When CuInSe2 [P3m1] (+2% (0001) biaxial strain, out-of-plane dimension fixed) is calculated with GGA-PBEsol, the ⟨d_NN⟩ is 2.483 angstrom, the minimum distance from Se to its nearest neighbors is 2.433 angstrom and the distance from selenium to the furthest atom in its first coordination sphere is 2.694 angstrom.
When Sr2RuZrO6 [P4/mmm] is calculated with MACE-MPA-0 (machine-learned potential), the ΔE_f is -2.6 eV per atom.